Simulation summary

* c-C5H6/HfN(100) (Hf/N-terminated): rev-vdW-DF2 (remark: this method missed its lab check on binding energies; the program warned about an electronic state) harmonic-oscillator adsorption free energy at 10 Pa, 200 °C -0.41 eV, harmonic-oscillator adsorption free energy at 10 Pa, 300 °C -0.13 eV, harmonic-oscillator adsorption free energy at 10 Pa, 400 °C 0.15 eV
* one Hf atom on free-standing graphene with a six-atom hole (one ring) whose 6 rim atoms are replaced by O, where it lands: r²SCAN+rVV10 (remark: the spin state depends on the k-mesh) atomic moment of hafnium by Hirshfeld analysis 2.58 Bohr magnetons, spin moment of the whole cell (N↑ − N↓) 2.13 Bohr magnetons